Calculated properties

- am-HfO₂ with a surface OH concentration of 6.7 per nm², surface Hf atom (bonded to 6 O, and to F of the adsorbate; 3.3 Å below the adsorbate-free surface's top heavy atom) beside intact adsorbed CH2F2, 0.84 nm⁻² coverage: r²SCAN ΔSCF on r²SCAN+rVV10 geometries (remark: its lab check passed, but had no case like this; one small patch, and a learned potential made the glass; its calibration, in a metal, may not carry over; less sure for a transition metal in a compound) Hf 4f7/2 core-level binding energy (CLBE, from the surface's pre-adsorption vacuum level, aligned to one measured peak) 20.87 eV